Simulation summary

| Crystal | Symmetry | System | Theory | Remark | Result |
|---|---|---|---|---|---|
| B on the Al site at the 180° domain boundary on the (21-30) plane in wurtzite AlN | - | an IDB* with a kink every 2½ cells, whose step moves those kinks, charge 0, one defect per 82 Å² of wall | LDA on r2SCAN+rVV10 geometries | not checked against measurements | barrier for the wall to step through the defect (easier direction) 0.768 eV; barrier for the wall to step through the defect (harder direction) 0.773 eV; highest overall climb for the wall to pass the defect (easier direction) 1.173 eV; highest overall climb for the wall to pass the defect (harder direction) 1.174 eV; barrier for the same area of wall without the defect 0.976 eV |
| BH3 adsorbed on the Ir(211) surface | - | - | r2SCAN+rVV10//rev-vdW-DF2 | the same calculation in rev-vdW-DF2 missed its lab check on binding energies; some starts fell apart, so it may be short-lived | harmonic free energy of adsorption at 10 Pa (200 °C) -1.67 eV; harmonic free energy of adsorption at 10 Pa (300 °C) -1.43 eV; harmonic free energy of adsorption at 10 Pa (400 °C) -1.19 eV |
| *CHCHCH → *CHCHC + *H on the N/Ti-terminated TiN(100) facet | - | - | optB88-vdW//rev-vdW-DF2 | not checked against measurements | reaction energy (each species adsorbed separately) 0.78 eV |
| an O vacancy near the interface of amorphous HfO2 on amorphous In3GaZn2O8 | - | 4.4 Å into the amorphous HfO2 from interface 1, at a site bonded to 3 Hf | HSE06 | one site in one model; one charge is only metastable; the glass itself may hold the carrier; this method missed its lab check | vertical level above valence band of amorphous In3GaZn2O8 (charge 0 to +1) 2.15 eV; relaxation energy after the vertical transition (charge 0 to +1) 0.94 eV; mass-weighted displacement ΔQ between the charge states (+1/0) 5.4 amu^½ Å |
| adsorbate-free Cu(111) | - | reacted GeI4 (split into GeI (on Cu) and 3 × I (on Cu)), coverage 1.14 per nm² | r2SCAN on r2SCAN+rVV10 geometries | other products may be lower | work function with the adsorbate 4.64 eV |
| tetragonal tungsten disilicide | I4/mmm | - | RPBE + Boltzmann transport | the same calculation in r2SCAN missed its lab check | electron mean free path at 295 K, as ρλ over the phonon-limited resistivity (along a) 37.4 nm; electron mean free path at 295 K, as ρλ over the phonon-limited resistivity (along c) 44.1 nm; current-weighted electron mean free path at 295 K (along a) 40.0 nm; current-weighted electron mean free path at 295 K (along c) 44.8 nm |
| Cl + Ta system (two neutral atoms in free space) | - | lowest electronic state found, relative to the separate atoms | scalar-relativistic MP2 | not checked against measurements; lacks spin-orbit coupling, which matters here; less sure, as one determinant describes the pair poorly | interaction energy (1.8 Å apart) -1.268 eV; interaction energy (2 Å apart) -3.702 eV |
| a-InGaZnO (In:Ga:Zn = 4:1:1) | - | O atom (bonded to 1 In, 1 Ga and 1 Zn; 1.88 Å from the defect) at interstitial H (charge -1; as a hydroxyl; nearest metals Zn at 2.2 Å, In at 2.4 Å, In at 2.6 Å, Ga at 2.7 Å and Zn at 3.2 Å) | HSE06 on r2SCAN geometries | such values missed their lab check; a learned potential made the glass; the structure isn't a minimum in HSE06; metals trap two of the electrons, and in HSE06 such forms are almost never as stable as charge +1; includes a lasting rearrangement of the glass | quadrupole coupling C_Q of ¹⁷O 5.66 MHz |